Nb at the Σ5 symmetric tilt grain boundary with [001] tilt axis and (310) GB plane in bcc Mo, solute concentration at the boundary of 1 atom/0.78 nm²
functional: PBEsol
remark: only its sign in r2SCAN was checked against measurements
Rice-Wang change in cleavage work per impurity atom (negative when embrittling), impurity at its minimum-energy site on either cleaved surface: -0.15 eV